Calculated properties

transition state for the gas-phase ligand-exchange reaction SiHCl2CH2CH3 + Zn(C2H5)2 → SiCl2(CH2CH3)2 + ZnH(C2H5), singlet path; ωB97X-D3(BJ); Si-H distance (breaking bond): 1.61 Å; Si-H Mayer bond order (breaking bond): 0.52; Zn-C distance (breaking bond): 2.16 Å; Zn-C Mayer bond order (breaking bond): 0.41; Si-C distance (forming bond): 2.19 Å; Si-C Mayer bond order (forming bond): 0.64
intermediate in the aqueous cleavage of the Si-H bond of SiH2(GeH3)-H (a cluster model of SiGe) by HF2⁻ with NH4⁺, 3 further explicit waters, etchant at 1 mol/L, its parts already together, associative path; at this point: adduct; B3LYP-D4/C-PCM; Si-H distance (bond to the leaving group): 1.487 Å; Si-F distance (new bond): 1.847 Å; angle between the new bond and the bond to the leaving group: 89 degrees
first intermediate in the aqueous cleavage of the Si-H bond of Si(SiH3)2(OH)-H (a cluster model of silicon) by water (helped by H3PO4), 3 further explicit waters, etchant at 1 mol/L, associative path; at this point: adduct; B3LYP-D4/C-PCM; Si-H distance (bond to the leaving group): 1.539 Å
reactant complex of the gas-phase oxidative addition Rh(MeCp) + SiHCl3 → RhH(SiCl3)(MeCp), triplet; ωB97X-D3(BJ); Si-H distance (bond that the reaction breaks): 1.47 Å; Si-H Mayer bond order (bond that the reaction breaks): 0.93; Rh-Si distance (bond that the reaction forms): 2.42 Å; Rh-Si Mayer bond order (bond that the reaction forms): 0.55; Rh-H distance (bond that the reaction forms): 3.05 Å; Rh-H Mayer bond order (bond that the reaction forms): 0.00
transition state in the aqueous oxidation of the Si-H bond of Si(CH3)3-H (a cluster model of hydrogen-rich SiC or SiCO) by peracetic acid, 3 further explicit waters, etchant at 1 mol/L, one-step oxidation; at this point: Si-O forms, H-O forms, Si-H breaks, O-O breaks and 2 H transfers; B3LYP-D4/C-PCM; Si-H distance (bond to the leaving group): 1.578 Å; magnitude of the imaginary frequency: 736 cm-1; Si-O distance (forming bond): 2.983 Å; angle between the forming bond and the bond to the leaving group: 8 degrees
second intermediate in the aqueous oxidation of the Si-H bond of Si(OH)-H on an edge of a ten-atom cage cut from silicon and capped with H, as on a (100) face (a cluster model of silicon) by H2O2 with HCl, 3 further explicit waters, etchant at 1 mol/L, its parts already together, multistep oxidation; at this point: adduct; B3LYP-D4/C-PCM; Si-H distance (bond to the leaving group): 1.479 Å
SiH(CH3)3 + CH3CH2OH → Si(CH3)3(OCH2CH3) + H2 (gas-phase protonolysis); ωB97X-D3(BJ); Si-H distance (reacting bond in the first reactant): 1.49 Å; Si-H Mayer bond order (reacting bond in the first reactant): 0.94; Hirshfeld charge on the Si in the first reactant: 0.36 e; H-O distance (reacting bond in the second reactant): 0.96 Å; H-O Mayer bond order (reacting bond in the second reactant): 0.98
metathesis reaction RuCl4 + Si2H6 → RuHCl3 + SiH3SiH2Cl in the gas phase; ωB97X-D3(BJ); Si-H distance (reacting bond in the second reactant): 1.49 Å; Si-H Mayer bond order (reacting bond in the second reactant): 0.95; Hirshfeld charge on the Si at the reaction site in the second reactant: 0.2 e
intermediate in the aqueous cleavage of the Si-H bond of Si(OSiH3)2(SiH3)-H (a cluster model of silicon's native oxide) by HF2⁻ with NH4⁺, 3 further explicit waters, etchant at 1 mol/L, its parts already together, associative path; at this point: adduct; B3LYP-D4/C-PCM; Si-H distance (bond to the leaving group): 1.481 Å; Si-F distance (new bond): 1.849 Å; angle between the new bond and the bond to the leaving group: 87 degrees
transition state in the aqueous oxidation of the Si-H bond of SiH-H on an edge of a ten-atom cage cut from silicon and capped with H, as on a (100) face (a cluster model of silicon) by H2O2 with HCl, 3 further explicit waters, etchant at 1 mol/L, its parts already together, one-step oxidation; at this point: Si-O forms, H-O forms, Si-H breaks, O-O breaks and H transfer; B3LYP-D4/C-PCM; Si-H distance (bond to the leaving group): 1.575 Å; magnitude of the imaginary frequency: 797 cm-1; Si-O distance (forming bond): 2.952 Å; angle between the forming bond and the bond to the leaving group: 9 degrees
intermediate in the aqueous cleavage of the Si-H bond of Si(SiH3)F2-H (a cluster model of silicon) by F⁻ with NH4⁺, 3 further explicit waters, etchant at 1 mol/L, its parts already together, associative path; at this point: adduct; B3LYP-D4/C-PCM; Si-H distance (bond to the leaving group): 1.487 Å; Si-O distance (new bond): 2.159 Å; angle between the new bond and the bond to the leaving group: 83 degrees
the first transition state in the aqueous oxidation of the Si-H bond of SiH(NH2)2-H (a cluster model of hydrogen-rich nitride or polysilazane) by HO2⁻, 3 further explicit waters, etchant at 1 mol/L, multistep oxidation; at this point: Si-O forms and H transfer; B3LYP-D4/C-PCM; Si-H distance (bond to the leaving group): 1.493 Å; magnitude of the imaginary frequency: 382 cm-1; Si-O distance (forming bond): 2.774 Å; angle between the forming bond and the bond to the leaving group: 177 degrees
second transition state in the aqueous oxidation of the Si-H bond of SiH(SiH3)F-H (a cluster model of silicon) by HO2⁻, 3 further explicit waters, etchant at 1 mol/L, multistep oxidation; at this point: H-O forms, Si-H breaks, O-O breaks and H transfer; B3LYP-D4/C-PCM; Si-H distance (bond to the leaving group): 1.618 Å; magnitude of the imaginary frequency: 718 cm-1
metathesis reaction SiHCl(CH3)2 + BH3 → SiH2ClCH3 + BH2CH3 in the gas phase; ωB97X-D3(BJ); Si-H distance (new bond in the first product): 1.48 Å; Si-H Mayer bond order (new bond in the first product): 0.95; Hirshfeld charge on the Si in the first product: 0.35 e; B-C distance (new bond in the second product): 1.56 Å; B-C Mayer bond order (new bond in the second product): 1.16; Hirshfeld charge on the B in the second product: 0.18 e
metathesis reaction SiH2(OCH3)2 + AlH3 → SiH3OCH3 + AlH2(CH3O) in the gas phase; ωB97X-D3(BJ); Si-H distance (new bond in the first product): 1.48 Å; Si-H Mayer bond order (new bond in the first product): 0.96; Hirshfeld charge on the Si in the first product: 0.38 e; Al-O distance (new bond in the second product): 1.69 Å; Al-O Mayer bond order (new bond in the second product): 1.17; Hirshfeld charge on the Al in the second product: 0.56 e
gas-phase ligand exchange Ni(acac)2 + SiH(CH3)3 → NiH(acac) + Si(CH3)3(OC(CH3)(CHC(CH3)(O))), acac: acetylacetonate; ωB97X-D3(BJ); Si-H distance (reacting bond in the second reactant): 1.49 Å; Si-H Mayer bond order (reacting bond in the second reactant): 0.94; Hirshfeld charge on the Si in the second reactant: 0.36 e